DFT results

Crystal  Space group  Case  Functional  Remark  Result
Sc₂IrCo  Fm3̄m, cubic  -  DFT (PBEsol)  -  D(E) averaged from about 0.4 eV below to about 0.4 eV above EF 0.393 states/eV per atom; spin polarization near EF 15.14 %; highest spin moment of any atom 0.476 μB
TaNb₂Co₉  -  (0001)-oriented film, about 12 Å thick, orientation given in the ordered crystal's axes, with platinum in place of the outermost cobalt  DFT (r2SCAN)  doubtful  WF 5.31 eV
Sn₂OFBr  Cmme, orthorhombic  (1 1 0)-oriented surface, 10.3-Å-thick slab  MS-B86bl  -  valence band maximum below the vacuum level 5.21 eV
CdS  R3m, rhombohedral  neutral missing sulfur atom (site 4 of 4), supercell of 32 atoms, under cadmium-rich conditions  DFT (r2SCAN)  -  E_form 1.44 eV
SnSi₇C₂  Cm, monoclinic  neutral missing silicon atom (site 6 of 7), 30-atom simulation cell, with respect to the elemental phases  optB88-vdW  doubtful: it includes the strain energy of another functional's geometry  E_form 2.43 eV
Mg₃PdGa₂Al₃  P6̄2m, hexagonal  (101̄0)-oriented surface, 5.9-Å-thick slab  HLE17  -  WF 4.36 eV
Ir₂Pt  I4/mmm, tetragonal  (1 0 0)-oriented surface, 8.2-Å-thick slab  optB88-vdW  doubtful: it includes the strain energy of another functional's geometry  surface energy σ 2.75 J/m²
SrMg₂AuGa  I4mm, tetragonal  (1 0 0)-oriented surface, 6.6-Å-thick slab  DFT (PBEsol)  -  surface energy σ 0.87 J/m²
TaNiGa  P6̄m2, hexagonal  -  DFT (PBEsol)  -  elastic Debye temperature θD 382.8 K
Sn₂TiPtS₄Te₄  Cm, monoclinic  -  DFT (r2SCAN)  -  average bond length from Pt to its 6 closest atoms 2.583 Å; average bond length from Ti to its 6 closest atoms 2.641 Å
BaCaIrZn₆  P3m1, trigonal  -  OFR2  doubtful: it includes the strain energy of another functional's geometry  enthalpy of formation -0.20 eV per atom
Ca4IrCu  C2/c  (001) surface, 10.6 Å film  hybrid DFT (HSE06)  -  D(E) averaged from about 0.2 eV below to about 0.2 eV above EF 0.530 states/eV per atom
PdNi₂Sn₄  C2/m, monoclinic  -  PET-OMat-S (machine-learned potential)  -  Hill shear modulus 38.41 GPa; VRH-averaged elastic modulus E 101.3 GPa; Poisson's ratio from the Hill-averaged bulk and shear moduli 0.319; polycrystalline longitudinal sound velocity 4.100 km s⁻¹; speed of sound (shear waves, polycrystal) 2.113 km s⁻¹; elastic Debye temperature θD 262.8 K
TiNiAl₆  C2/m, monoclinic  -  DFT (r2SCAN)  -  D(E) averaged from about 0.2 eV below to about 0.2 eV above EF 0.377 states/eV per atom
PtTe₅  P2/m, monoclinic  (1 0 0)-oriented surface, 15.3-Å-thick slab  DFT (LDA)  doubtful  D(E) averaged from about 0.2 eV below to about 0.2 eV above EF 0.526 states/eV per atom
MgRuRhSi  F-43m  Ge substituting for Si, 1 in 8  DFT (PBEsol)  -  substitution energy 0.72 eV